Computed values

r²SCAN + transition-state theory gives H_i in amorphous InGaZnO4 with a low mass density of 5.24 g/cm³ (number of atoms: 168, sample index: 7) (remark: a learned potential made the glass; the activation energy is too high, to judge by measurements) an effective activation energy of defect diffusion, charge state +1, 100 to 400 °C of 1.29 eV and a log10 of the diffusion pre-exponential factor D0 in cm²/s, charge state +1, 100 to 400 °C of -1.4.